Calculated properties

- BaLa3Sn2 [P4/nmm]: DFT (PBE) energy of formation -0.59 eV/atom